DFT results

free-standing (011) slab of monoclinic (P21/c) Hf0.5Zr0.5O2 with 8 cation layers, Hf and Zr in alternate planes, in-plane lattice relaxed, with areas as cut, bare by r2SCAN+rVV10 (remark: not checked against measurements) → lower principal in-plane strain from the bulk's lattice (positive if tensile) -1.43 %, higher principal in-plane strain from the bulk's lattice (positive if tensile) 1.15 %, energy gained by relaxing the in-plane lattice 6.8 meV per cation